DFT results

formula & symmetry & case & functional & E − E$_{ref}$ per 14-atom cell (ref. = spin state with local moments up to 0.42 μB and a summed moment of 0.27 μB) [eV] \\
\hline
HfN & Fm-3m & freestanding nanowire (growth direction [110], diameter 0.8 nm), 14 atoms per unit cell, composition Hf$_7$N$_7$, competing magnetic state with local moments up to 0.37 μ_B summing to 0.41 μ_B & RPBE on rescaled r²SCAN geometries & 0.014 \\